Computed values

| Formula | System | Theory | Remark | Result |
|---|---|---|---|---|
| amorphous SiO2 with 4.1 OH per nm² | reaction O-H* + SiH2(NEt2)2 → O-SiH(NEt2)2* + H2 (first ligand exchange), 1.45 nm² cell | rev-vdW-DF2//r²SCAN+rVV10 | r2SCAN+rVV10 missed its lab check on barriers; one patch of a glass that a learned potential made | activation energy from the adsorbed state 1.37 eV; energy of the transition state with respect to the infinitely separated reactants 0.18 eV; reverse energy barrier from the product state before desorption 2.17 eV; overall kinetic barrier (largest E_later − E_earlier over all pairs of states, counting desorption) 1.37 eV |
| clean Si(100)-p(2×2) with buckled dimers | reaction AsH3 → AsH2* + H*, 1.18 nm² cell | optB88-vdW//r²SCAN+rVV10 | r2SCAN+rVV10 missed its lab check on barriers; a lower path may exist | activation barrier from the adsorbed state 0.27 eV; apparent activation energy relative to the separated reactants -0.60 eV |
| H-covered Si(001)-2×1, with one Ge atom just under the site | reaction H* + H* → H2(g) (recombinative desorption) at neighbouring atoms of two dimers in one row (Si-H and Si-H), 2.36 nm² cell | r²SCAN+rVV10 | this method missed its lab check on barriers | forward reaction barrier, E_a,fwd 2.33 eV; energy barrier of the reverse surface reaction, from adsorbed products 0.05 eV; overall kinetic barrier for reaction and desorption (largest cumulative climb between any state and a later one) 2.33 eV |